{"formula": "ZrSi2 on BeTe(001)", "xc": "DFT (r2SCAN)", "interface energy [J/m²]": 0.25}
{"formula": "germanium(111) covered by Sc₃Si₅", "xc": "DFT (r2SCAN)", "interface energy [J/m²]": 0.30}
{"formula": "SrSi on Ge(111)", "xc": "DFT (r2SCAN)", "interface energy [J/m²]": -0.06}
{"formula": "germanium(110) covered by La₃In", "xc": "DFT (r2SCAN)", "interface energy [J/m²]": -1.91}